formula & space group & case & method & remark & result & observed \\
\hline
monoclinic Sn$_2$Zn$_2$Sb$_3$P & C2 & - & HSE & - & computed minimum direct energy gap 0.64 eV & - \\
triclinic rhodium diarsenide (RhAs$_2$) & P$\bar{1}$ & - & r2SCAN+D4 & - & calculated density 7.67 g/cm³; energy relative to the most stable decomposition products 336 meV per atom; total DOS at the Fermi energy 0.17 per eV per atom & RhAs2 (arsenopyrite, P21/c): density = 8.15 g/cm³ (298 K) \\
monoclinic TiSc$_4$N$_5$ & C2/m & spin-orbit: if heavy & r2SCAN with the coupling to phonons & - & Sommerfeld coefficient γ (r2SCAN, SOC-corrected where applicable) 4.81 mJ/(mol K²) & - \\
A15 AuTi$_3$ & - & - & r²SCAN & - & shear modulus 77 GPa; Young's modulus 195 GPa & - \\
trigonal Mg$_3$SeS$_2$ & P$\bar{3}$m1 & - & r²SCAN & - & volume per atom 18.5 Å3/atom & - \\
orthorhombic CdSiN$_2$ & Pna2$_1$ & temperature: 300, mass of: Cd, mass: 24.3 & Boltzmann equation in r2SCAN+rVV10, with Cd's mass set to 24.3 & - & four-phonon scattering fraction for heat-carrying modes at 300 K from the Boltzmann transport equation with r2SCAN and an altered atomic mass for one element 2.8 %; phonon MFP at 50% κ$_L$ accumulation at 300 K from the r2SCAN BTE with the atomic mass of one element modified 218.3 nm; lattice thermal conductivity along the a axis at 300 K from the Boltzmann transport equation in r2SCAN with the atomic mass of one element changed 37.19 W/(m·K); κ$_L$ along b at 300 K (r2SCAN, phonon BTE, modified mass for one element) 44.59 W/(m·K); c-axis lattice thermal conductivity at 300 K from the Boltzmann transport equation in r2SCAN with the atomic mass of one element altered 43.35 W/(m·K) & - \\
rhombohedral Hf$_8$C$_5$ (01$\bar{1}$5) surface & R$\bar{3}$m & - & r²SCAN & - & surface formation energy 2.50 J m⁻² & - \\
monoclinic Pd$_3$BaSb$_2$ & C2/m & - & r2SCAN+rVV10 & - & volume per atom 23.0 Å3/atom & - \\
cubic ordered In$_{0.25}$Al$_{0.75}$Sb & P$\bar{4}$3m & - & HSEsol & - & net spin moment 0.00 μB per atom & - \\
orthorhombic Ga$_2$NiSc & Cmcm & - & r²SCAN & - & enthalpy of formation -0.69 eV per atom & - \\
hexagonal Laves phase Be$_2$Re (0001) surface & - & - & r²SCAN & - & surface formation energy 2.93 J m⁻² & - \\
monoclinic Zn$_3$Ba$_2$F$_{10}$ & C2/m & - & r²SCAN & - & volume per atom 13.6 Å3/atom & - \\
β-MnO2 & P42/mnm & - & r²SCAN & - & shear modulus 119 GPa; Young's modulus 308 GPa & - \\
triclinic InZn$_3$CuS$_5$ & P1 & - & HSE & - & HSE06 lattice thermal conductivity in the a direction at 300 K from the phonon BTE 12.50 W/(m·K); lattice thermal conductivity along the b axis at 300 K from the Boltzmann transport equation with HSE06 11.18 W/(m·K); lattice thermal conductivity along the c axis at 300 K (BTE, HSE06) 10.92 W/(m·K); mean free path above which phonons carry half of the heat at 300 K (Boltzmann transport, HSE06) 282.6 nm; mean phonon thermal conductivity κ$_{ph}$ at 300 K for isotopically pure material (Boltzmann transport, HSE06) 11.62 W/(m·K); four-phonon contribution to the total scattering rate of heat-carrying phonons at 300 K (HSE06) 15.2 % & - \\
monoclinic InScTe$_3$ & C2/m & - & HSEsol & - & enthalpy of formation -0.87 eV per atom & - \\
orthorhombic GaDy$_4$S$_2$ (130) surface & Cmcm & - & r²SCAN & - & electron work function 3.18 eV & - \\
trigonal ZrLaSbO$_6$ & P312 & - & r2SCANh & - & static k value 17.3 & - \\
HoFe2Ge2 & I4/mmm & - & r2SCAN+rVV10 & - & calculated density 8.60 g/cm³; energy relative to the most stable decomposition products -26 meV per atom; total DOS at the Fermi energy 0.31 per eV per atom & - \\
LiTaO3 & R-3c & (01-12) surface & r²SCAN & - & surface formation energy 1.29 J m⁻² & - \\
tetragonal TaNiO$_4$ & I4$_1$md & gap: G0W0, wavelength: 365, period: 100, width: 30, height: 150 & r2SCAN with the gap of VASP's G0W0@r2SCAN, with independent particles & - & film refractive index at 365 nm 2.61; extinction coefficient κ of the film at a wavelength of 365 nm 0.72 & - \\
tetragonal MnMgTe$_2$ & I$\bar{4}$2d & temperature: 300 & Boltzmann equation in PET-OMat, on a structure that the potential relaxed and DFT didn't & - & coherence fraction κ$_C$/κ$_L$ at 300 K (MLIP, BTE) 1.34 %; 4ph share of the total scattering rate of heat-carrying phonons at 300 K (phonon BTE with an ML potential) 26.7 %; cutoff MFP giving half of the total lattice thermal conductivity at 300 K by the BTE with a machine-learned force field 296.5 nm; aa component of the lattice thermal conductivity tensor at 300 K (phonon Boltzmann equation, ML interatomic potential) 10.43 W/(m·K); MLIP-based phonon thermal conductivity in the b direction at 300 K from Boltzmann transport theory 10.43 W/(m·K); κ$_L$,c(300 K) from MLIP + phonon BTE 10.52 W/(m·K) & - \\
B20 manganese monosilicide (201) surface & - & - & r²SCAN & - & electron work function 4.42 eV & - \\
orthorhombic CuHf$_2$Si$_4$ (151) surface & Cmcm & - & r2SCAN+rVV10 & - & surface formation energy 2.10 J m⁻² & - \\
monoclinic AlGaO$_3$ & C2/m & - & r²SCAN & - & volume per atom 10.0 Å3/atom & - \\
tetragonal Sn$_2$CdMgP$_4$ & I$\bar{4}$ & - & PBEsol, with the gap widened to HSE06's & - & high-frequency dielectric constant with the band gap corrected to the HSE06 value 9.0; static relative permittivity ε$_r$ with the bandgap opened to match HSE06 11.6 & - \\
monoclinic Rh$_3$Y$_2$La$_2$ & C2/m & spin-orbit: if heavy & phonons alone in r2SCAN, at 300 K & - & intrinsic (phonon-limited) resistivity ρ$_e$-ph at T = 300 K (r²SCAN plus SOC correction, if any) 56.59 μΩ-cm; r2SCAN electron mean free path at 300 K, including any spin-orbit correction 3.8 nm & - \\
tetragonal BiPb$_3$Cs & I4mm & - & r2SCAN+rVV10 & - & enthalpy of formation -0.24 eV per atom & - \\
trigonal HfNdSbO$_6$ & P312 & - & r²SCAN & 4f levels left out & computed minimum direct energy gap 4.28 eV & - \\
Li5Sr3Ag2 & P4/mbm & - & r2SCAN with the coupling to phonons & - & Sommerfeld coefficient γ (r2SCAN, SOC-corrected where applicable) 15.28 mJ/(mol K²) & - \\
tetragonal In$_4$NiMg (113) surface & P4/mmm & no spin & r2SCAN+rVV10 & - & electron work function 3.87 eV & - \\
orthorhombic LuAP (LuAlO$_3$) & Pnma & temperature: 300, mass of: O, mass: 4.0 & Boltzmann equation in r2SCAN, with O's mass set to 4 & - & relative coherence contribution to the lattice thermal conductivity at 300 K (BTE, r2SCAN, one element's mass changed) 1.47 %; four-phonon scattering fraction for heat-carrying modes at 300 K from the Boltzmann transport equation with r2SCAN and an altered atomic mass for one element 8.5 %; phonon MFP at 50% κ$_L$ accumulation at 300 K from the r2SCAN BTE with the atomic mass of one element modified 122.3 nm; lattice thermal conductivity along the a axis at 300 K from the Boltzmann transport equation in r2SCAN with the atomic mass of one element changed 20.58 W/(m·K); κ$_L$ along b at 300 K (r2SCAN, phonon BTE, modified mass for one element) 21.87 W/(m·K); c-axis lattice thermal conductivity at 300 K from the Boltzmann transport equation in r2SCAN with the atomic mass of one element altered 23.23 W/(m·K) & - \\
monoclinic Zr$_2$HfC$_2$ & C2/c & - & the Boltzmann equation for a metal (r2SCAN, scaled by Ziman's formula, with PBEsol's spin-orbit correction) & - & resistivity due to phonon scattering at 77 K, calculated with Ziman's formula 3.06 μΩ-cm & - \\